Computed values

With r2SCAN meta-GGA, we obtain for Li2AuSn in F-43m a ρ_calc of 8.05 g/cc, an energy relative to the most stable decomposition products of -56 meV atom⁻¹, a cohesive energy per atom of 3.01 eV/atom and a Fermi-level density of states of 0.24 per eV per atom.
With r2SCAN+rVV10, we obtain for tetragonal Al4InP5 in I-4 a ρ_calc of 2.94 g/cc, an energy relative to the most stable decomposition products of 1 meV atom⁻¹ and a cohesive energy per atom of 4.19 eV/atom.
With r2SCAN+rVV10, we obtain for RuO2 in Pbcn a ρ_calc of 7.18 g/cc, an energy relative to the most stable decomposition products of 46 meV atom⁻¹, a cohesive energy per atom of 5.32 eV/atom and a Fermi-level density of states of 0.20 per eV per atom. In the lab, RuO2 (P42/mnm) shows a cohesive energy of 5.02 eV per atom (heats of formation). In the lab, RuO2 (tetragonal, P42/mnm) shows a density of 6970 kg/m³, or 6.97 g/cm³ (298 K).
With r2SCAN meta-GGA, we obtain for monoclinic Ac2Te3S2 in C2 a ρ_calc of 5.99 g/cc, an energy relative to the most stable decomposition products of 119 meV atom⁻¹ and a cohesive energy per atom of 4.42 eV/atom.
Calculations on tetragonal Ag4Mg2Ac in I4/mmm with r2SCAN meta-GGA yield a ρ_calc of 7.74 g/cc, an energy relative to the most stable decomposition products of -10 meV atom⁻¹, a cohesive energy per atom of 2.90 eV/atom and a Fermi-level density of states of 0.49 per eV per atom.
With r2SCAN meta-GGA, we obtain for Hf2SiN4 in Fd-3m a ρ_calc of 9.08 g/cc, an energy relative to the most stable decomposition products of 257 meV atom⁻¹, a cohesive energy per atom of 6.64 eV/atom and a Fermi-level density of states of 0.11 per eV per atom.
Calculations on rhombohedral Ge3Sb4Se9S3 in R3c with r2SCAN meta-GGA yield a ρ_calc of 4.91 g/cc, an energy relative to the most stable decomposition products of 58 meV atom⁻¹ and a cohesive energy per atom of 3.08 eV/atom.
Calculations on Lu3SnSe2 in Immm with r2SCAN meta-GGA yield a ρ_calc of 9.04 g/cc, an energy relative to the most stable decomposition products of 43 meV atom⁻¹, a cohesive energy per atom of 5.01 eV/atom and a Fermi-level density of states of 0.27 per eV per atom.
Calculations on BiOF in Pnma with r2SCAN meta-GGA yield a ρ_calc of 8.34 g/cc and a cohesive energy per atom of 3.87 eV/atom. Measurements on BiOF (E0_1 type, P4/nmm) find a density of 9.1 g/cm³.
Calculations on beta-tungsten monoboride with r2SCAN meta-GGA yield a ρ_calc of 15.62 g/cc, a cohesive energy per atom of 7.44 eV/atom and a Fermi-level density of states of 0.381 per eV per atom. Measurements on it find a density of 16 g/cm³ (β). Measurements on WB (tetragonal, I41/amd) find a cohesive energy of 7.73 eV per atom (atomization energy from thermochemical data at 298 K).
Calculations on IrOs2Te6 in Pnma with r2SCAN meta-GGA yield a ρ_calc of 10.40 g/cc, an energy relative to the most stable decomposition products of 1 meV atom⁻¹ and a cohesive energy per atom of 4.32 eV/atom.
With r2SCAN meta-GGA, we obtain for cubic SnCu4Mn in F-43m a ρ_calc of 8.56 g/cc, an energy relative to the most stable decomposition products of 5 meV atom⁻¹, a cohesive energy per atom of 3.72 eV/atom and a Fermi-level density of states of 0.15 per eV per atom.
With r2SCAN meta-GGA, we obtain for monoclinic tungsten trioxide in P21 a ρ_calc of 7.12 g/cc, an energy relative to the most stable decomposition products of -47 meV atom⁻¹ and a cohesive energy per atom of 6.43 eV/atom. Experimentally, WO3 (P21/c) has a cohesive energy of 2439.8 kJ/mol (standard enthalpy of atomisation at 298 K). Experimentally, WO3 (monoclinic, P21/c) has a density of 7.2 g/cm³.
Calculations on AgCl in P63/mmc with r2SCAN meta-GGA yield a ρ_calc of 4.70 g/cc, an energy relative to the most stable decomposition products of 38 meV atom⁻¹ and a cohesive energy per atom of 2.69 eV/atom. In experiments on AgCl (Fm-3m), the cohesive energy is 127 kcal/mol. In experiments on AgCl (face centered cubic, Fm-3m), the density is 5.56 g/cm³.
Calculations on orthorhombic Ag2GeTe2Se in Cmc21 with r2SCAN+rVV10 yield a ρ_calc of 5.98 g/cc, an energy relative to the most stable decomposition products of 44 meV atom⁻¹ and a cohesive energy per atom of 3.10 eV/atom.
With r2SCAN+U, we obtain for ZnWO4 in P-1 a ρ_calc of 6.76 g/cc. Measurements on ZnWO4 (P2/c) find a density of 7.8 g/cm³ (experimental density).